Simulation summary

When ordered Bi-for-N substitution (1 per 8 N sites) in AlN (P6$_{3}$mc) (wurtzite-type, uncharged Al$_{8}$N$_{7}$Bi cell in space group P3m1, under pure shear stress along [-12-10] on (10-10), remaining stresses relaxed) is calculated with r2SCAN (remark: not checked against measurements; earlier instabilities weren't tested), the ideal shear strength τ$_{max}$ (first peak of true stress vs. strain) is 8.86 GPa, the critical engineering shear strain at the stress peak is 14 % and the solute-induced relative change in the ideal shear strength (ISS) of the host is -55.5 %.
We ran r2SCAN on a Ga atom (bonded to 4 O; 3.19 Å from the defect) at an O vacancy holding one H (charge +1; as H on metal; the missing O was bonded to 2 Ga and 1 Zn; nearest metals Ga at 1.9 Å, Zn at 2.0 Å, Ga at 2.5 Å, Ga at 2.5 Å and Zn at 3.5 Å) in amorphous Ga-Zn oxide (Ga:Zn = 2:1) (remark: not checked against measurements; a learned potential made the glass; includes a lasting rearrangement of the glass; without the cell's charged background, about 0.2 eV higher per unit of positive charge; with the core hole its sign may differ) and found that its initial-state ΔBE(Ga 1s) vs. the Ga mean in the defect-free film is 0.24 eV and its initial-state ΔBE(Ga 1s) vs. the same atom without the defect is 0.10 eV.
When gaseous HfH2 (name: hafnium dihydride) is calculated with G0W0@ωB97X-D3(BJ)//ωB97X-D3(BJ) (remark: not checked against measurements; spin-contaminated), the binding energy of occupied level 1, counted from the highest, with levels of like energy grouped is 7.1 eV, the binding energy of occupied level 2, counted from the highest, with levels of like energy grouped is 10.3 eV and the binding energy of occupied level 3, counted from the highest, with levels of like energy grouped is 11.7 eV.
When a C atom (in C7H9; bonded to 3 C, and to Ir of the surface) of the adsorbed product of the step Ru(EtCp)2 → Ru(EtCp)* + EtCp* on clean Ir(111) (adsorbed at a surface density of 0.98 × 10¹⁴ per cm²) is calculated with RPBE ΔSCF on r²SCAN+rVV10 geometries (remark: its lab check passed, but had no case like this; the product may have lower forms), the E$_{B}$(C 1s) (E$_{F}$ = 0, calibrated to one experimental line) is 284.37 eV.
When a boron adatom on copper (110) is calculated with r²SCAN+rVV10, the minimum adatom–Cu distance at the TS of the lowest-barrier hop is 1.95 Å, the adatom z coordinate at the saddle point of the easiest hop, with the clean surface's topmost atom at z = 0 is 0.41 Å, the QTAIM (Bader) charge at the saddle point of the lowest-barrier hop is -0.17 e and the adatom spin moment magnitude (Hirshfeld) at the lowest-barrier hopping saddle point is 0.00 μB.
We ran ωB97M-V//r²SCAN+rVV10 on the reaction O-H* + O-TiBr3* → (O)2TiBr2* + HBr (later ligand exchange; following O-H* + TiBr4 → O-TiBr3* + HBr; the grafted Ti is bonded to one O and one OH of the surface) on amorphous SiO$_{2}$ with an areal OH density of 4.1 groups/nm² (slab model with a 1.45 nm² lateral cell) (remark: r2SCAN+rVV10 missed its lab check on barriers; one patch of a glass that a learned potential made) and found that its E$_{a}$ is 0.73 eV and its energy barrier of the reverse surface reaction, from adsorbed products is 0.51 eV.
When the P42/mnm phase of SnO$_{2}$ in which phosphorus substitutes for 2.08% of the tin atoms (5.7×10²⁰ dopants per cm³) (periodically doped with neutral impurities, r2SCAN cell parameters from before doping, excluding SOC) is calculated with TASK on r²SCAN geometries (remark: not checked against measurements), the Fermi level relative to the conduction band minimum of the undoped host at the same electron concentration with a jellium background is 0.829 eV.
We ran r²SCAN on HSE06 geometries on Au on the Al site (Au$_{\mathrm{Al}}$) in sapphire (Al$_{2}$O$_{3}$) (charge +1, spin 1/2, about C1 symmetry, nucleus: O with 3 Al at 1.90 to 2.08 Å and 1 Au at 2.01 Å, 2.01 Å from the atom with the most spin) (remark: in a test radical the isotropic part was over 25% off the all-electron value) and found that its isotropic part of the ¹⁷O hyperfine tensor is -15.8 MHz and its ¹⁷O anisotropic hfi parameter (A∥ − a)/2 is -5.93 MHz.
We ran r²SCAN on HSE06 geometries on N on O's site next to Y on Ti's site in anatase TiO2 (I41/amd) (charge -1, spin 1/2, about C2v symmetry) (remark: this charge is never the stable one) and found that its sum of N atomic spin populations is 0.84 electrons, its sum of O atomic spin populations is 0.20 electrons, its sum of Ti atomic spin populations is -0.05 electrons and its sum of Y atomic spin populations is 0.01 electrons.
We ran RPBE + defect scattering theory on O at a vacancy of Ir near Ir on Al's site in cubic AlIr (Pm-3m) (remark: not checked against measurements; spin-orbit coupling would change it) and found that its residual resistivity increase per at.% of defects, dilute limit is 101 μΩ cm per at.%.
When the reaction O-SnMe(NMe2)2* + H2O → O-SnMe(NMe2)(OH)* + HNMe2 (co-reactant's ligand exchange; following O-H* + SnMe(NMe2)3 → O-SnMe(NMe2)2* + HNMe2; the grafted Sn is bonded to one O and one OH of the surface) on (010)-oriented β-Ga$_{2}$O$_{3}$ with a hydroxylated surface, 5.8 terminal and 5.8 bridge-bonded OH per nm² (slab model with a 1.37 nm² lateral cell) is calculated with transition-state theory on ωB97M-V//r²SCAN+rVV10 (remark: r2SCAN+rVV10 missed its lab check on barriers; a higher saddle may lie on the way; the barrier may be largely the molecule's release from another site), the decadic logarithm of the rate per available site in 1/s, from the gas phase over the barrier, at 1 Torr and 100 °C is -0.7, the decadic logarithm of the rate per available site in 1/s, from the gas phase over the barrier, at 1 Torr and 200 °C is -0.3, the decadic logarithm of the rate per available site in 1/s, from the gas phase over the barrier, at 1 Torr and 300 °C is 0.0, the decadic logarithm of the rate per available site in 1/s, from the gas phase over the barrier, at 1 Torr and 400 °C is 0.3, the log10 k (s⁻¹) for barrier crossing from the adsorbed state, 100 °C is 1.0 and the log10 k (s⁻¹) for barrier crossing from the adsorbed state, 200 °C is 3.4.
When interstitial oxygen in the subsurface region of stepped Rh(211) (weakest-bound O at 5.6 atoms/nm² (4/cell), most stable site at 2.15–4.3 Å depth, others still adsorbed) is calculated with rev-vdW-DF2 (remark: this method missed its lab check on pure metals), the ΔE relative to on-surface O is 2.81 eV.
When the reaction As (adatom) + P (top layer) → As (top layer) + P (adatom) (incorporation of an adatom) on clean (110) GaP (simulation box cross-sectional area: 1.25 nm2) is calculated with HSE06-D3(BJ)//r²SCAN+rVV10 (remark: its k-points omit Γ, so the gap may be too wide), the computed gap of the thin slab with its surface states (with As as an adatom) is 1.44 eV, the highest occupied level of the slab (with As as an adatom, relative to vacuum) is -5.83 eV, the lowest unoccupied level of the slab (with As as an adatom, relative to vacuum) is -4.38 eV, the computed gap of the thin slab with its surface states (with As in the top layer, and the P atom that it displaced as an adatom nearby) is 1.43 eV, the highest occupied level of the slab (with As in the top layer, and the P atom that it displaced as an adatom nearby, relative to vacuum) is -5.90 eV and the lowest unoccupied level of the slab (with As in the top layer, and the P atom that it displaced as an adatom nearby, relative to vacuum) is -4.47 eV.
We ran DD-PBE0 on HSE06 geometries on a Si–Y defect pair (Si$_{\mathrm{Zr}}$–Y$_{\mathrm{Zr}}$) in monoclinic O$_{2}$Zr (P2$_{1}$/c) (charge 0, spin 1/2, about C1 symmetry, nucleus: O with 3 Zr at 2.12 to 2.27 Å and 1 O at 2.18 Å, with the most spin) (remark: a lower, rearranged state exists) and found that its isotropic part of the ¹⁷O hyperfine tensor is -34.2 MHz, its ¹⁷O anisotropic hfi parameter (A∥ − a)/2 is -96.2 MHz, its C$_{Q}$(¹⁷O) is -9.80 MHz and its Voronoi spin population of the atom is 0.609 electrons.
We ran PBEsol on Al interstitial at the (11-21) twin boundary in WC-type TaN (solute concentration at the boundary of 1 atom/0.66 nm²) (remark: not checked against measurements) and found that its Rice-Wang change in cleavage work per impurity atom (negative when embrittling), impurity at its minimum-energy site on either cleaved surface is -4.02 eV.
We ran r2SCAN on In substituting for Zn at the Zn core of a 30° Shockley partial in cubic SeZn (F-43m) (Burgers vector 1/6⟨112⟩, line along ⟨110⟩, glide plane (111), core structure: glide set, unreconstructed, one defect per 16.0 Å of line) (remark: this method missed its lab check in Si; includes the potential of a charged line, which depends on the cell) and found that its defect–dislocation binding energy for q = +1, positive for attraction is -0.26 eV.